Task: estimate the LDA on r2SCAN+rVV10 geometries result for a substrate-free Hf$_{0.5}$Zr$_{0.5}$O$_{2}$ film with a thickness of 8 cation layers, cut parallel to the (111) plane of the polar Pca21 crystal (polar axis c, Hf and Zr in alternate planes, in-plane lattice relaxed, with areas as cut, bare) (remark: not checked against measurements; includes the effect of the field from its faces' net charge).
Answer: excess energy per surface area (mean of both faces, relative to the crystal) 1.633 J/m² and energy relative to the bulk monoclinic (P21/c) phase 332.5 meV per cation

Task: estimate the one-shot HSE06 on r2SCAN+rVV10 orbitals and geometries result for a substrate-free ZrO$_{2}$ film with a thickness of 5 cation layers, cut parallel to the (111) plane of the polar Pca21 crystal (c as the polar axis, 2 surface oxygen exchanged one-for-one for NH on each side per 46 Å² cell) (remark: not checked against measurements; includes the effect of the field from its faces' net charge).
Answer: excess energy per surface area (mean of both faces, relative to the crystal and free NH3 and H2O at 0 K) 1.904 J/m², energy relative to the bulk monoclinic (P21/c) phase and free NH3 and H2O at 0 K 606.3 meV per cation and energy change from the bare film (per O replaced by NH, taking up NH3 and giving off H2O, negative if favorable) 0.941 eV